Computed values

| crystal | method | reactant Si-C distance to the leaving group [Å] | total WMBO to the leaving ligand | relaxed bond stiffness (inverse compliance) of the bond being cleaved [N/m] | sum of Bader atomic charges over the leaving ligand in the reactant [e] | D_e (frozen fragment geometries) [kJ/mol] |
|---|---|---|---|---|---|---|
| gas-phase reaction Si(nPr)F3 → SiF3 + nPr | PBE0-D3(BJ) | 1.833 | 0.85 | 324 | -0.65 | 445 |
| gas-phase reaction Si(CH2Ph)F3 → SiF3 + CH2Ph | PBE0-D3(BJ) | 1.840 | 0.83 | 313 | -0.66 | 416 |